First-principles data

ωB97M-V/SMD//B3LYP-D4 with no outer waters predicts that [Ag(NH2OH)2(H2O)]⁺ in aqueous solution (T-shaped, singlet, ligand bound by 2 amine N, protonated at O on N ×2; ligand, in any protonation state: hydroxylamine) has a Wiberg bond order from Ag to the ligand's amine N of 0.27.
r²SCAN+rVV10 gives a C atom (in C2H8GaHfO3; bonded to 3 H and Ga; one of 2 alike) of the adsorbed product of the step Hf-O-H* + GaMe3 → Hf-O-GaMe2* + CH4 (earlier: HfCl4 binds at O-H and loses Cl as HCl, then H2O replaces the grafted group's Cl with OH, releasing HCl (three times)) on α-cristobalite SiO2(101) with 4.9 single silanols per nm² (coverage 0.61 per nm²) (remark: the product may have lower forms) a bond length C-H of 1.09 Å, a bond length C-Ga of 1.95 Å and a height above the adsorbate-free surface's top heavy atom of 2.1 Å.
r²SCAN-D4//PBE0-D3(BJ) gives the gas-phase reaction [GaMe2(OiPr)]2 → 2 GaMe2(OiPr) (remark: not checked against measurements) a dissociation enthalpy at 298 K of 191.6 kJ/mol.
ωB97M-V//ωB97X-D3(BJ) predicts that the gas-phase dissociative ionization e⁻ + SbH2(OEt) → SbH2 + OEt⁺ (rearranged) + 2 e⁻ (remark: not checked against measurements) has a thermochemical threshold energy at 0 K of 8.93 eV.
DFT (r2SCAN) predicts that an unsupported 1.72-nm-thick nanosheet with (100) faces, made of TaAs (tantalum arsenide) in I4_1md (10 monolayers, 300 K, transport along [001]) (remark: not checked against measurements; very sensitive to the Fermi level) has a ballistic conductance per width of 1.26 G₀/nm, a ballistic conductance per cross-sectional area of 0.0568 ×10¹⁵ S/m², a ratio to the bulk's ballistic conductance per area of 3.07 and a ratio to the bulk's conductivity (at the same constant relaxation time) of 1.23.
r²SCAN+rVV10//rev-vdW-DF2 gives Ti(CH3)(NH)Cl3(ads) → Ti(CH3)Cl3(ads) + NH(ads) on mixed-terminated (N/Ti) TiN(100) (remark: this method puts whole depositions too far uphill) a reaction energy (each species adsorbed separately) of 0.51 eV.
HSE06 ΔSCF gives a Si atom (bonded to 3 O at 1.62 to 1.64 Å and 1 Si at 2.53 Å; 1.2 Å from the defect's centre; 3.2 Å into the amorphous SiO2 from the interface) at an O vacancy (charge 0; 2.5 Å into the amorphous SiO2 from the interface) in a stack of SiO2 on (001) silicon (model 2) (remark: atoms' shifts narrowly missed their lab check; one small model of the interface; the frozen core made Si's shifts 12% too large in test molecules) a core-level Si 2p binding-energy shift (relative to the same atom without the defect) of -0.64 eV.
HSE06 on r²SCAN geometries gives B on Al's site at the I2 stacking fault on (0001) in AlN in P63mc (charge 0) (remark: not checked against measurements) a segregation energy (on the site nearest the fault plane, negative if bound) of 0.090 eV and a segregation energy (on the lowest site near the fault, negative if bound) of -0.004 eV.
DFT (r2SCAN) predicts that F on O's site in Si2N2O in Cmc21 (charge -1, atom: N with 3 Si at 1.70 to 1.94 Å, 2.6 Å from the defect) has a Bader charge of N (ground state) of -2.27 e and a change in the Bader charge of N (from the perfect crystal) of 0.04 e.
rev-vdW-DF2 predicts that the reaction Ta(Cp)* → Ta(cyclo[CCHCHCHCH])* + H* on Al-terminated Al3Ta(110) (remark: this method missed its lab check) has an activation barrier from the adsorbed reactant of 1.74 eV.
DD-PBE0 on HSE06 geometries predicts that substitutional Cu on the Ga site in beta-gallium oxide (charge -1, spin 1/2, on the Ga site with 6 O at a mean 2.00 Å, about C1 symmetry, nucleus: O with 3 Ga at 1.83 to 2.01 Å and 1 Cu at 2.25 Å, 2.25 Å from the atom with the most spin) has an isotropic ¹⁷O hyperfine coupling a of -5.14 MHz, an axial ¹⁷O hyperfine coupling b (A∥ = a + 2b) of -2.71 MHz, a quadrupole coupling eQVzz/h of ¹⁷O of 3.67 MHz and a net spin on the atom (in its Voronoi cell) of 0.010 electrons.
PBEsol on r²SCAN geometries predicts that an extra Ru atom in amorphous LaAlO3 (mean over cells' lowest sites) (remark: not checked against measurements; a learned potential made the glass) has a transition level above valence band (+4/+3) of 1.04 eV, a transition level above valence band (+3/+2) of 1.31 eV, a transition level above valence band (+2/+1) of 1.72 eV, a transition level above valence band (+1/0) of 2.23 eV and a transition level above valence band (0/-1) of 2.91 eV.